DFT results

| Formula | Space group | Method | Volume per atom [Å³/atom] |
|---|---|---|---|
| tetragonal ZrAl$_2$Ge | I4/mmm, no. 139 | r2SCAN | 17.3 |